{"formula": "tantalum phosphide TaP", "sg": "I4_1md", "case": "brittle cleavage parallel to the (100) crystallographic plane, NbAs-type structure, a cut that shares one atomic plane's atoms between the two sides, with P outermost on one side and Ta and P on the other", "xc": "r2SCAN meta-GGA", "remark": "r2SCAN probably overstates the clean faces' magnetism", "traction (at a rigid opening of 0.15 Å) [GPa]": 20.5, "traction (at a rigid opening of 0.3 Å) [GPa]": 33.3, "traction (at a rigid opening of 0.45 Å) [GPa]": 40.1, "traction (at a rigid opening of 0.6 Å) [GPa]": 42.5, "traction (at a rigid opening of 0.8 Å) [GPa]": 41.1, "traction (at a rigid opening of 1.05 Å) [GPa]": 35.4}
{"formula": "intermetallic NiGa", "sg": "Pm-3m", "case": "brittle cleavage parallel to the (111) crystallographic plane, cut between atomic planes 0.83 Å apart, with Ga outermost on one side and Ni on the other", "xc": "r2SCAN meta-GGA", "traction (at a rigid opening of 1.05 Å) [GPa]": 16.9, "traction (at a rigid opening of 1.4 Å) [GPa]": 14.8, "traction (at a rigid opening of 1.9 Å) [GPa]": 7.43, "traction (at a rigid opening of 2.6 Å) [GPa]": 3.79, "traction (at a rigid opening of 3.6 Å) [GPa]": 1.16}
{"formula": "intermetallic Ir3Ta", "sg": "Pm-3m", "case": "brittle cleavage parallel to the (100) crystallographic plane, L12 structure, cut between atomic planes 1.95 Å apart, with Ir and Ta outermost on one side and Ir on the other", "xc": "r2SCAN meta-GGA", "traction (at a rigid opening of 1.4 Å) [GPa]": 28.5, "traction (at a rigid opening of 1.9 Å) [GPa]": 14.2, "traction (at a rigid opening of 2.6 Å) [GPa]": 4.92, "traction (at a rigid opening of 3.6 Å) [GPa]": 1.07}
{"formula": "intermetallic CuZn", "sg": "Pm-3m", "case": "brittle cleavage parallel to the (100) crystallographic plane, cut between atomic planes 1.46 Å apart, with Zn outermost on one side and Cu on the other", "xc": "r2SCAN meta-GGA", "traction (at a rigid opening of 0.15 Å) [GPa]": 8.79, "traction (at a rigid opening of 0.3 Å) [GPa]": 14.6, "traction (at a rigid opening of 0.45 Å) [GPa]": 17.4, "traction (at a rigid opening of 0.6 Å) [GPa]": 18.7, "traction (at a rigid opening of 0.7 Å) [GPa]": 18.7, "traction (at a rigid opening of 0.8 Å) [GPa]": 18.7}
{"formula": "rhodium silicide RhSi", "sg": "P2_13", "case": "brittle cleavage parallel to the (100) crystallographic plane, B20 structure, cut between atomic planes 1.43 Å apart, with Rh and Si outermost on both sides", "xc": "r2SCAN meta-GGA", "traction (at a rigid opening of 0.15 Å) [GPa]": 15.5, "traction (at a rigid opening of 0.3 Å) [GPa]": 22.8, "traction (at a rigid opening of 0.45 Å) [GPa]": 25.1, "traction (at a rigid opening of 0.6 Å) [GPa]": 24.5, "traction (at a rigid opening of 0.8 Å) [GPa]": 21.4, "traction (at a rigid opening of 1.05 Å) [GPa]": 16.5}
{"formula": "Rh", "sg": "Fm-3m", "case": "cleavage fracture on a (111) plane decorated with P_Rh substitutional defects, 4.0 P per nm² or 1 per 4 primitive cells of the plane, neutral cell, cut between atomic planes 2.19 Å apart", "xc": "r2SCAN meta-GGA", "traction (at a rigid opening of 0.25 Å) [GPa]": 25.5, "traction (at a rigid opening of 0.45 Å) [GPa]": 29.6, "traction (at a rigid opening of 0.65 Å) [GPa]": 27.6, "traction (at a rigid opening of 0.9 Å) [GPa]": 22.5, "traction (at a rigid opening of 1.4 Å) [GPa]": 12.7, "traction (at a rigid opening of 2.2 Å) [GPa]": 4.12}
{"formula": "Ir", "sg": "Fm-3m", "case": "cleavage through a sheet of In on Ir sites in the (111) plane, 3.91 In per nm² or 1 per 4 primitive cells of the plane, neutral cell, cut between atomic planes 2.22 Å apart", "xc": "r2SCAN meta-GGA", "traction (at a rigid opening of 0.25 Å) [GPa]": 32.2, "traction (at a rigid opening of 0.45 Å) [GPa]": 37.1, "traction (at a rigid opening of 0.65 Å) [GPa]": 34.1, "traction (at a rigid opening of 0.9 Å) [GPa]": 26.8, "traction (at a rigid opening of 1.4 Å) [GPa]": 13.7, "traction (at a rigid opening of 2.2 Å) [GPa]": 4.01}
{"formula": "titanium nitride TiN", "sg": "Fm-3m", "case": "cleavage fracture on a (100) plane decorated with Mn_Ti substitutional defects, 2.79 Mn per nm² or 1 per 4 primitive cells of the plane, neutral cell, cut between atomic planes 2.12 Å apart, with Ti and N outermost on both sides", "xc": "r2SCAN meta-GGA", "traction (at a rigid opening of 2.2 Å) [GPa]": 2.44}
{"formula": "intermetallic Cu3Sn", "sg": "Pmmn", "case": "brittle cleavage parallel to the (001) crystallographic plane, D0a structure, axes b < c < a, cut between atomic planes 1.51 Å apart, with Sn outermost on both sides", "xc": "r2SCAN meta-GGA", "traction (at a rigid opening of 1.05 Å) [GPa]": 9.11, "traction (at a rigid opening of 1.4 Å) [GPa]": 6.40, "traction (at a rigid opening of 1.9 Å) [GPa]": 4.08, "traction (at a rigid opening of 2.6 Å) [GPa]": 1.70, "traction (at a rigid opening of 3.6 Å) [GPa]": 0.57}